We ran PBEsol on the (101̄0) surface of hexagonal Au₂Cu₃In (P6̄2m, no. 189) (thickness t = 12.7 Å) (remark: doubtful: the cells may differ in a second way, such as a distortion that only some of them made, so their differences needn't come from the stated change) and found that its surface energy is 1.19 J m-2.
We ran rev-vdW-DF2 on monoclinic Sb₂Te₃Se₂ (Cm, no. 8) and found that its formation enthalpy is 0.00 eV/atom.
We ran HSEsol on the neutral Pt vacancy (V_Pt) (site 3 of 3) in orthorhombic PdPt₃Ge₂ (Pmc2₁, no. 26) (calculated in a cell of 24 atoms) and found that its density of electronic states g(E) within roughly 0.4 eV on either side of the Fermi level is 0.160 states/eV per atom.
When tetragonal Fe₄CoAl (P4/mmm, no. 123) is calculated with r2SCAN, the density of electronic states g(E) within roughly 0.2 eV on either side of the Fermi level is 0.560 states/eV per atom, the spin polarisation in the vicinity of the Fermi level is -44.47 % and the largest local spin magnetic moment μ_spin is 2.911 μ_B.